DFT results

- gaseous Ru(NH2)2⁻, quartet, anion of: diamidoruthenium: ωB97X-D3(BJ) (remark: a structure keeps a stray imaginary mode) center-to-ligand Ru-N separation 2.009 Å, N–Ru–N angle 180 deg
- gas-phase reaction BMe2(NEt2) → BHMe2 + EtN=CHMe: transition-state theory on ωB97M-V//PBE0-D3(BJ) (remark: not checked against measurements) log10[k∞(200 °C)/s⁻¹] -12.6, log10[k∞(300 °C)/s⁻¹] -8.0, log10[k∞(400 °C)/s⁻¹] -4.8
- β-Si₃N₄(0001) with NH₂ and NH coverages of 6.0 and 6.0 nm⁻², loss peak (mostly the scissor of NH2 bonded to Si) in the infrared difference spectrum (after less before, reacting groups only, field normal to the surface, 20 cm-1 line width) of the step N-H* + Hf(OMe)4 → N-Hf(OMe)3* + MeOH, computational cell 1.5 nm² in area: r²SCAN+rVV10 (remark: not checked against measurements; the product may have lower forms) IR intensity loss per cell (equivalent single line of the same peak height) 90 km/mol
- reaction Mo(C6H6)2* → Mo(cyclo[CCHCHCHCHCH])(C6H6)* + H* on Si-terminated hexagonal MoSi2(10-11): harmonic transition-state theory on rev-vdW-DF2 (remark: this method missed its lab check on barriers) log10 of the forward rate coefficient in s⁻¹ at 200 °C 2.1, log10 of the forward rate coefficient in s⁻¹ at 300 °C 3.8, log10 of the forward rate coefficient in s⁻¹ at 400 °C 5.1, log10 of the reverse rate constant in s⁻¹ at 300 °C, per site at unit coverages -11.1, log10 of the reactive sticking coefficient at 300 °C -2.5